First-principles data

The (116) face of Ca2Pt7AlP3 in I-4m2, #119 was studied in the study of adsorption in HSE06 (starting from r2SCAN's structures), where its ΔE_ads(CO) at the HSE06 level equals -1.647 eV.
The (010) face of ScGeTe4 in Cmc21, #36 was studied in the study of adsorption in HSE06 (starting from r2SCAN+rVV10's structures), where its ΔE_ads(CO) at the HSE06 level equals -0.03 eV.